DFT results

AlSc in R-3m, cadmium substitutional on aluminum (Cd_Al), doped at 1 in 16, biaxially strained by +4.5% in the (111) plane by RPBE (remark: doubtful: it includes the strain energy of another functional's geometry) => energy of substitution 0.20 eV
Au3CuNi2Sn2 in Amm2, Ag substituting for Cu, 1 in 4 by MACE-MPA-0 (machine-learned potential) (remark: doubtful: it relaxed to a cell whose proportions differ from the given one's by over 8%) => energy of substitution 0.32 eV
ordered W0.5Mo0.5Se2 in C2/m, bismuth substitutional on molybdenum (Bi_Mo), substitution level 1/4 by PBE+D3(BJ) => energy of substitution 5.25 eV
beta-BiI, tellurium substitutional on iodine (Te_I) (site 2 of 2), substitution level 1/12 by r²SCAN+D3(BJ)-ATM (remark: doubtful: it includes the strain energy of another functional's geometry) => energy of substitution 1.20 eV
ordered Cd0.5Mg0.5S0.5Se0.5 in Pmm2, arsenic substitutional on sulfur (As_S), substitution level 1/8 by PET-OMat-S (machine-learned potential) => energy of substitution 2.33 eV
SiGe in Iba2, Al substituting for Ge, 1 in 16 by PET-MAD-S 1.6 (machine-learned potential) => energy of substitution 0.18 eV
SnSi2CGe2 in P3m1, P substituting for Ge (3-fold site), under -2% of biaxial strain in the (0001) plane (on the ordered crystal's own axes), 1 in 8 by PBEsol => energy of substitution 0.01 eV
rock-salt HfC, yttrium substitutional on hafnium (Y_Hf), substitution level 1/16 by LDA => energy of substitution 2.14 eV
In3ScAl2N6 in P31m, Mg substituting for In, 1 in 9 by MACE-MPA-0 (machine-learned potential) => energy of substitution -1.49 eV
MoSeTe in P-6m2, arsenic substitutional on selenium (As_Se), substitution level 1/8 by MACE-MPA-0+D3(BJ) (machine-learned potential) => energy of substitution 1.28 eV
ScB3O6 in C2, Mg substituting for Sc, 1 in 4 by SevenNet-0 (machine-learned potential) => energy of substitution 3.31 eV
ordered In0.25Ga0.375Al0.375N in Pm, manganese substitutional on aluminum (Mn_Al) (site 2 of 3), substitution level 1/6 by PBEsol => energy of substitution 3.34 eV
ordered Hf0.5Zr0.5SeTe in P3m1, arsenic substitutional on selenium (As_Se) (next to 3 Hf), substitution level 1/8 by PBE+D3(BJ) => energy of substitution 1.53 eV
ScInAlN3 in P3m1, Zr substituting for In, 1 in 4 by LDA => energy of substitution -3.68 eV
Al2MgO4 in R3m, tin substitutional on aluminum (Sn_Al) (4-fold site), substitution level 1/8 by PET-OMat-S (machine-learned potential) => energy of substitution 4.66 eV
ordered MgTe0.25Se0.75 in P-43m, antimony substitutional on selenium (Sb_Se), substitution level 1/12 by PBEsol => energy of substitution 3.17 eV
In3As2Sb in P1, cadmium substitutional on indium (Cd_In) (site 6 of 6), substitution level 1/12 by PBEsol+D3 (remark: doubtful: it includes the strain energy of another functional's geometry) => energy of substitution 0.63 eV
alpha-AlLiO2 in R-3m, lead substitutional on aluminum (Pb_Al), biaxial ε_∥ = +1% in (0001) ({111} in cubic indices), 1/13 substitution by PBEsol => energy of substitution 9.24 eV
VO2(R), antimony substitutional on vanadium (Sb_V), substitution level 1/8 by PBEsol (remark: doubtful) => energy of substitution 3.54 eV
InCu2ScO4 in P-3m1, cadmium substitutional on indium (Cd_In), doped at 1 in 4, biaxially strained by -1% in the (0001) plane by SevenNet-0+D3(BJ) (machine-learned potential) => energy of substitution 1.61 eV
ordered In0.25Ga0.75Se in P3m1, zinc substitutional on gallium (Zn_Ga) (site 3 of 3), substitution level 1/12 by PBE+D3(BJ) => energy of substitution 0.57 eV
WTaSe4, vanadium substitutional on tantalum in a sheet, substitution level 1/6 by PBE => energy of substitution 0.38 eV
V3CN2 in P-3m1, O substituting for C, 1 in 4 by r²SCAN (remark: doubtful: it includes the strain energy of another functional's geometry) => energy of substitution -3.08 eV
zinc-blende Sn0.5Ge0.5, gallium substitutional on tin (Ga_Sn), substitution level 1/16 by PBEsol => energy of substitution -0.02 eV
HfSnS2Se2 in P3m1, F substituting for S (next to 3 Hf), 1 in 8 by SevenNet-0+D3(BJ) (machine-learned potential) => energy of substitution -1.71 eV
MgPb2SeTe2 in P3m1, thallium substitutional on lead (Tl_Pb) (next to 6 Te), substitution level 1/8 by PBEsol => energy of substitution 0.54 eV
Ag5Pb2O6 in P-31m, Au substituting for Ag (3-fold site), 1 in 10 by PBEsol => energy of substitution 0.82 eV
fluorite-type CoSi2 in Fm-3m, zinc substitutional on cobalt (Zn_Co), substitution level 1/8 by LAK (remark: doubtful: it includes the strain energy of another functional's geometry) => energy of substitution 1.85 eV
ilmenite-type LiAsO3, germanium substitutional on arsenic (Ge_As), substitution level 1/8 by MACE-MPA-0 (machine-learned potential) => energy of substitution -0.42 eV
SnHg2NiLi4 in R3m, copper substitutional on nickel (Cu_Ni), substitution level 1/4 by PET-OMat-S (machine-learned potential) => energy of substitution -0.05 eV
Sc8P3I3 in P-1, tellurium substitutional on iodine (Te_I) (site 1 of 2), substitution level 1/6 by MACE-MPA-0 (machine-learned potential) => energy of substitution -0.81 eV
MoNb2TiSi8 in C222, germanium substitutional on silicon (Ge_Si) (next to 1 Mo, 3 Nb, 9 Si and 1 Ti), substitution level 1/16 by r²SCAN => energy of substitution 0.47 eV